DFT results

In₃GaAl₃P₇ (space group #160), (0001) in-plane biaxial strain of -1% / DFT-PBEsol / hole mass (harmonic mean over directions) 0.287 m_e / energy relative to the unstrained cell 2.350 meV/atom / mean in-plane stress, positive in tension -1.664 GPa
Rb3TaS4 (space group I-43m), on the lattice of Rb3TaSe4 / AM05 / hole mass (harmonic mean over directions) 1.851 m_e
C₄H₁₀S (space group #1) / r2SCAN+D3(BJ) / hole mass (harmonic mean over directions) 3.699 m_e
BaAl₂ZrO₆ (space group #123) / AM05 / hole mass (harmonic mean over directions) 1.890 m_e